According to r2SCAN + T-matrix and Boltzmann transport, V_C in zinc-blende silicon carbide (charge state +2, free-carrier scattering neglected) (remark: this method missed its lab check on dopants that give free carriers; the defect's scattering is probably a little low; may not be converged in the phonon mesh; a lower structure may have been missed; this charge state may not be the stable one) has a lattice heat conductivity for 1 × 10¹⁷ defects per cubic centimetre at 300 K of 503 W m-1 K-1, a kL (300 K, defect conc. 1e18 cm⁻³) of 489 W m-1 K-1, a kL (300 K, defect conc. 1e19 cm⁻³) of 406 W m-1 K-1, a κ_latt(300 K) at a defect concentration of 1×10²⁰ cm⁻³ of 232 W m-1 K-1 and a κ_lat(300 K) at a defect concentration of 1×10²¹ cm⁻³ of 98.7 W m-1 K-1. At the HSE06 (partly with r2SCAN force constants) + T-matrix and Boltzmann transport level, a Fe dopant on a Sn site in rutile tin dioxide (isotropic average, defect density 1e20 cm-3, +1 charge state, 3 unpaired spins, electron-phonon scattering not included) (remark: the same calculation in r2SCAN missed its lab check on dopants that give free carriers; the defect's scattering is probably a little low; leaves out scattering by the defect's spin or reorientation; the change in the bonds probably reaches beyond the atoms calculated) shows a κ_lat at 300 K with the defect modeled as a pure force-constant perturbation of 39.5 W m-1 K-1.